First-principles data

crystal	system	method	greatest force pulling the N back [eV/Å]	rise of the N at the greatest force [Å]	angle of its flight from the normal (as the N comes clear) [degrees]	kinetic energy of its lateral motion (as the N comes clear) [eV]	kinetic energy of the slab (as the N comes clear) [eV]	largest displacement in the slab (as the N comes clear) [Å]
bare cubic TaN(100)	recoil ejection of N from the surface, N recoil of 10.02 eV, one trajectory, polar 25° from the outward normal, azimuth random among open directions, N outermost with 5 bonds to surface Ta atoms, 0.77 nm² cell, 0 K	r2SCAN molecular dynamics	4.85	1.44	70	1.76	0.31	0.30